[ωB97M-V//ωB97X-D3(BJ)] gas-phase dissociation Ga(CH2Ph)Cl2⁺ → Ga(CH2Ph)Cl⁺ + Cl (remark: not checked against measurements): dissociation energy at 0 K = 2.63 eV